formula	space group	system	functional	remark	result
zinc blende GaN with Zn on 12.5% of the cation sites and Hf on 12.5% of the cation sites	-	stress-free, one quasi-random Ga36Zn6Hf6N48 cell	PBEsol	the same calculation in HSE06 missed its lab check	theoretical band gap (counting any defect levels) 1.4 eV
wurtzite gallium nitride	-	substitutional Zn on the Ga site, Q = 0, S = 1/2, point group ~Cs	PBEsol on HSE06 geometries	-	total spin population on the Ga atoms 0.01 electrons; total spin population on the N atoms 0.96 electrons; total spin population on the Zn atoms 0.03 electrons
amorphous indium gallium zinc oxide with an atomic ratio of In:Ga:Zn = 1:1:4	-	H atom (neighbours Zn at 1.58 Å (which has 3 O), Zn at 1.70 Å (4 O); nearest O at 2.24 and 2.53 Å) at an O vacancy holding one H (charge -1; as H on metal; the missing O was bonded to 4 Zn; nearest metals Zn at 1.5 Å, Zn at 1.7 Å, In at 2.1 Å, Zn at 2.7 Å and Zn at 3.3 Å)	r²SCAN	such values missed their lab check, which had only other elements; a learned potential made the glass; it may ionize in a larger cell; metals trap two of the electrons, and in HSE06 such forms are almost never as stable as charge +1	C_Q(²H) 0.068 MHz; asymmetry η_Q of the quadrupole coupling tensor 0.53
wurtzite beryllium oxide	P63mc, #186	oxygen divacancy, q = 0	r²SCAN	leaves out electrons in basins with no nucleus	net Bader charge of one beryllium atom located 0.9 Å from the centre of the defect 1.26 e; net Bader charge of one beryllium atom located 1.7 Å from the centre of the defect 1.59 e; avg. Bader charge (2 Be sites, 2.1 Å from defect center) 1.62 e; avg. Bader charge (2 O sites, 2.3 Å from defect center) -1.75 e; avg. Bader charge (2 Be sites, 2.6 Å from defect center) 1.63 e; net Bader charge of one beryllium atom located 2.8 Å from the centre of the defect 1.63 e